First-principles data

Task: estimate the transition-state theory on HSE06-D3(BJ)//r²SCAN+rVV10 result for HfCl4 adsorbed on aminated monoclinic HfO2(001), with 3.8 bridging NH2 and 3.8 bridging OH per nm² (1.06 nm² cell) (remark: not checked against measurements; the slab has a lower form).
Answer: Arrhenius Ea for molecular desorption at 250 °C 2.54 eV, log10 of the molecular desorption rate constant in s⁻¹ at 150 °C -12.9, log10 of the molecular desorption rate constant in s⁻¹ at 250 °C -7.1, log10 of the molecular desorption rate constant in s⁻¹ at 350 °C -3.2 and log10 of the molecular desorption rate constant in s⁻¹ at 450 °C -0.3

Q: What does transition-state theory on r²SCAN+rVV10 give for MoCl5 adsorbed on a full inhibitor layer of (dimethylamino)trimethylsilane (bound by SiMe3(NMe2) → SiC5H14N* + ½ H2; 2.0 per nm²), less one molecule per cell, on pristine Cu(100) (1.01 nm² cell) (remark: not checked against measurements; with estimated vibrations)?
A: The Arrhenius Ea for molecular desorption at 400 °C is 4.65 eV, the log10 of the desorption prefactor of the molecularly adsorbed species in s⁻¹ at 400 °C is 17.6, the log10 of the molecular desorption rate constant in s⁻¹ at 250 °C is -27.2, the log10 of the molecular desorption rate constant in s⁻¹ at 400 °C is -17.2 and the log10 of the molecular desorption rate constant in s⁻¹ at 550 °C is -10.9.

Q: What does transition-state theory on r²SCAN+rVV10 give for H2 adsorbed on amorphous Al2O3 with 7.2 OH per nm², carrying the product of O-H* + Ru(C6H6)(chd) → O-Ru(C6H6)(chd·H)* (1.11 nm² cell) (remark: not checked against measurements; one patch of a glass that a learned potential made; the slab has a lower form)?
A: The Arrhenius Ea for molecular desorption at 250 °C is 0.03 eV, the log10 of the desorption prefactor of the molecularly adsorbed species in s⁻¹ at 250 °C is 13.1, the log10 of the molecular desorption rate constant in s⁻¹ at 150 °C is 12.7, the log10 of the molecular desorption rate constant in s⁻¹ at 250 °C is 12.8, the log10 of the molecular desorption rate constant in s⁻¹ at 350 °C is 12.9 and the log10 of the molecular desorption rate constant in s⁻¹ at 450 °C is 12.9.

Task: estimate the transition-state theory on rev-vdW-DF2//r²SCAN+rVV10 result for MoCl5 adsorbed on a full inhibitor layer of (dimethylamino)dimethyl(3,3,3-trifluoropropyl)silane (bound by SiMe2(C2H4CF3)(NMe2) → SiC6H13NF3* + CH3*; 1.3 per nm²), less one molecule per cell, on pristine W(110) (1.48 nm² cell) (remark: not checked against measurements; with estimated vibrations).
Answer: Arrhenius Ea for molecular desorption at 400 °C 5.80 eV, log10 of the molecular desorption rate constant in s⁻¹ at 250 °C -37.3, log10 of the molecular desorption rate constant in s⁻¹ at 400 °C -24.8 and log10 of the molecular desorption rate constant in s⁻¹ at 550 °C -16.9

Task: estimate the transition-state theory on r²SCAN+rVV10 result for HfCl4 adsorbed on a full inhibitor layer of (dimethylamino)dimethyl(3,3,3-trifluoropropyl)silane (bound by SiMe2(C2H4CF3)(NMe2) + H* → SiC5H10F3* + C2H7N; 2.1 per nm²), less one molecule per cell, on non-crystalline SiO₂ with 4.1 surface OH groups per square nanometer (1.45 nm² cell) (remark: not checked against measurements; one patch of a glass that a learned potential made; the slab has a lower form; with estimated vibrations).
Answer: Arrhenius Ea for molecular desorption at 250 °C 0.93 eV, log10 of the desorption prefactor of the molecularly adsorbed species in s⁻¹ at 250 °C 17.8, log10 of the molecular desorption rate constant in s⁻¹ at 150 °C 6.7, log10 of the molecular desorption rate constant in s⁻¹ at 250 °C 8.8 and log10 of the molecular desorption rate constant in s⁻¹ at 350 °C 10.3

Task: estimate the transition-state theory on r²SCAN+rVV10 result for tetrakis(ethylmethylamido)hafnium adsorbed on H/Ru(0001) (θ = 1 ML, fcc hollows) (1.01 nm² cell) (remark: not checked against measurements; another reaction may be faster; crowded by its periodic images).
Answer: Arrhenius Ea for molecular desorption at 250 °C 1.16 eV, log10 of the desorption prefactor of the molecularly adsorbed species in s⁻¹ at 250 °C 19.3, log10 of the molecular desorption rate constant in s⁻¹ at 150 °C 5.4, log10 of the molecular desorption rate constant in s⁻¹ at 250 °C 8.1, log10 of the molecular desorption rate constant in s⁻¹ at 350 °C 9.9 and log10 of the molecular desorption rate constant in s⁻¹ at 450 °C 11.2

Task: estimate the transition-state theory on rev-vdW-DF2//r²SCAN+rVV10 result for bis(ethylcyclopentadienyl)ruthenium adsorbed on a full inhibitor layer of phenylphosphonic acid (bound by PhPO3H2 → PC6H6O3* + ½ H2; 4.5 per nm²) on clean TiN(100) surface (1.78 nm² cell) (remark: not checked against measurements; its electronic state is in doubt; with estimated vibrations).
Answer: Arrhenius Ea for molecular desorption at 250 °C 0.56 eV, log10 of the molecular desorption rate constant in s⁻¹ at 150 °C 11.5 and log10 of the molecular desorption rate constant in s⁻¹ at 250 °C 12.8

Q: What does transition-state theory on r²SCAN+rVV10 give for trichloro(cyclopentadienyl)hafnium adsorbed on bare cubic TaN(100), distorted (1.54 nm² cell) (remark: not checked against measurements; a structure isn't fully relaxed; its electronic state is in doubt; the ideal slab's distortion is peculiar to this cell)?
A: The Arrhenius Ea for molecular desorption at 250 °C is 3.57 eV, the log10 of the desorption prefactor of the molecularly adsorbed species in s⁻¹ at 250 °C is 19.4, the log10 of the molecular desorption rate constant in s⁻¹ at 150 °C is -23.1, the log10 of the molecular desorption rate constant in s⁻¹ at 250 °C is -15.0, the log10 of the molecular desorption rate constant in s⁻¹ at 350 °C is -9.5 and the log10 of the molecular desorption rate constant in s⁻¹ at 450 °C is -5.5.